First-principles data

amorphous SiO2 with 4.1 OH per nm², band of the skeletal bend at N bonded to two C and Hf (mixed with the skeletal bend at Hf bonded to two N and two O; one mode per cell) at the reacting site before the step O-H* + (O)2Hf(NEtMe)2* → (O)3Hf(NEtMe)* + HNEtMe (earlier: Hf(NEtMe)4 binds at O-H and loses NEtMe as HNEtMe, then the grafted group loses NEtMe as HNEtMe to another O-H), 1.5 nm² cell / r2SCAN+rVV10 (remark: not checked against measurements; one small patch, and a learned potential made the glass) / IR intensity per cell from the dynamic dipole normal to the surface: 4.5 km/mol